crystal; space group; theory; result
C₁₂H₁₀Li₂N₄O₁₀; P2₁/m; r²SCAN+rVV10; "Pugh's ductility index (B/G) 2.15; longitudinal speed of sound 5.17 km s⁻¹; transverse acoustic velocity 2.77 km s⁻¹; average elastic wave velocity vm 3.09 km s⁻¹; Debye temperature θD 443 K; minimal lattice thermal conductivity (k_min) 1.4 W/m·K"
Mg₃N₄SiSr; I4₁/a; r²SCAN; "Pugh's ductility index (B/G) 1.59; longitudinal speed of sound 8.10 km s⁻¹; transverse acoustic velocity 4.74 km s⁻¹; average elastic wave velocity vm 5.25 km s⁻¹; Debye temperature θD 674 K; minimal lattice thermal conductivity (k_min) 1.8 W/m·K"
Al₂Te₆Zn₃; R3; r²SCAN+rVV10 shifted to the HSE06 gap; "n(0) 2.71; optical dielectric constant 7.37; real part of the complex refractive index at 589 nm 2.97; birefringence in the long-wavelength limit 0.034; 589 nm birefringence 0.048; threshold energy for direct absorption of 1 per micrometer 2.60 eV"
Ca₅O₁₃V₃; P6₃/m; r²SCAN; "E_above_hull 9 meV/atom; crystal binding energy relative to isolated atoms 5.94 eV/atom; density ρ 3.21 g/cm3"
Cl₆CsNbTl; C2/c; r²SCAN+rVV10; magnetic moment at the Nb site 0.63 μB
Sr2PdCu; P21/m; r²SCAN; incompressibility 35 GPa
C11H14N2O2; C2/c; r²SCAN+rVV10; "me* along b 6.1 m_0; conduction-band effective mass at 2° from the a axis 11 m_0; electron m* at 2° relative to the a–b plane normal 47 m_0"
Cu5Au2Ga2; P-1; r²SCAN; product of resistivity and electron mean free path along the least favourable axis 18.1 ×10⁻¹⁶ Ω m²